Within r2SCAN, a neutral aluminum monovacancy in AlCuY (space group P$\bar{6}$2m, #189) (27-atom cell, from the pure elements) is found to have a ΔE$_{f}$ of 2.19 eV.

Within r2SCAN, the (010) surface of Cu2CdSiSe3Te (space group Cm) (4.1 Å film) is found to have an ionization potential (IP) of 5.59 eV.

A ruthenium dopant on an iridium site in Ir$_{2}$La$_{5}$O$_{12}$ (space group C2/m, #12) (1 in 4) was studied in r2SCAN, where its unit-cell edge length a equals 12.87 Å, its cell parameter along the b axis equals 6.198 Å, its cell length c equals 7.678 Å, its average of the 6 shortest interatomic distances from the doping site equals 2.003 Å and its ΔV/V (per-atom volumes) equals -0.023 %.

CaMg$_{2}$S$_{3}$ (space group P$\bar{3}$m1, #164) was studied in HSE06, where its formation energy per atom equals -1.81 eV atom⁻¹.

Within TASK, neutral antimony on the iron site in Ca$_{3}$Fe$_{3}$O$_{14}$SbSi$_{2}$ (space group P321, #150) (46-atom cell) (remark: not the ground state) is found to have a net μ$_{spin}$ per cell of 23 Bohr magnetons and a maximum local spin moment of 4.075 Bohr magnetons.

Within r²SCAN+SOC, a mercury dopant on an aluminum site in AgAlZr (space group P6$_{3}$/mmc, #194) (1 in 12) (remark: doubtful: it includes the strain energy of another functional's geometry) is found to have an energy of substitution of 0.40 eV.

A neutral magnesium monovacancy in ordered Mg$_{0.4}$Cd$_{0.2}$Zn$_{0.4}$O (space group C2, #5) (30-atom cell, from the pure elements) was studied in r²SCAN+D3(BJ)-ATM, where its ΔE$_{f}$ equals 9.02 eV.

Within HSE06, a neutral Ti-on-Zn antisite in ZnTiN2 (space group I-42d) (40-atom cell) is found to have a theoretical maximum bandgap in the neighbourhood of the Fermi energy of 2.576 eV and a theoretical E$_{LUMO}$ − E$_{HOMO}$ of 0.000 eV.